DFT results

* BaCu2Sb2 (P4/nmm): r²SCAN volume 23.6 Å³/atom
* orthorhombic zinc germanium nitride: PBEsol+D3(BJ) hole mass (harmonic mean over directions) 0.512 m_e
* Ti3NbSi2 (Cmme): PET-OMat-S (machine-learned potential) formation energy -0.67 eV/atom
* MgPt4PdSb (P4/mmm), -1.5% biaxial strain in the (001) plane: r²SCAN volume 16.7 Å³/atom
* Au5Ag4Sb (P3m1): MS-PBEl (remark: doubtful: it includes the strain energy of another functional's geometry) formation energy 0.09 eV/atom
* In2AlP2As (Cm): PBEsol mean electron effective mass 0.08 m_e
* Ti3MoRu3Co (P4mm): LDA net magnetic moment 0.19 μB/atom
* Ba2CaMgCd2Bi2As2 (Cm): PET-MAD-S 1.6 (machine-learned potential) volume 30.6 Å³/atom
* SbNO2Cl6 (Cmmm): r²SCAN computed band gap 0.78 eV
* Ti2SnN (P63/mmc), (0001)-plane biaxial strain: +2%, cell clamped out of plane: AM05 computed band gap 0.00 eV
* SrAlGeH (P3m1), +2% biaxial strain in the (10-10) plane: GW (G0W0 from LDA) computed band gap 0.94 eV
* Au5Zn (P-62m), -1.5% [0001] uniaxial strain: HSE06 computed band gap 0.00 eV